Simulation summary

| formula | system | functional | remark | ⁷¹Ga NMR quadrupolar coupling parameter C_Q [MHz] |
|---|---|---|---|---|
| amorphous InGaZnO4 | Ga atom (bonded to 4 O; 2.85 Å from the defect) at an O vacancy holding one H (charge +1; as H on metal; the missing O was bonded to 2 In and 1 Zn; nearest metals In at 2.1 Å, In at 2.1 Å, Zn at 2.3 Å, Ga at 2.9 Å and Zn at 3.1 Å) | HSE06 on r2SCAN geometries | such values missed their lab check; a learned potential made the glass; the structure isn't a minimum in HSE06 | -13.5 |
| amorphous indium-gallium oxide (1:2 In:Ga) | Ga atom (bonded to 6 O at 1.90 to 2.33 Å), melt-quench model no. 2, without defects | LAK on r2SCAN geometries | such values missed their lab check; a learned potential made the glass | 31.1 |